First-principles data

Crystal, Symmetry, System, Theory, Work function [eV]
NbNiAl2, P4/mmm, "(110) surface, 6.0 Å film", hybrid DFT (HSE06), 4.6
YAuSi, No. 186, "(11-20) facet, film thickness 6.4 Å", DFT (PBEsol), 4.2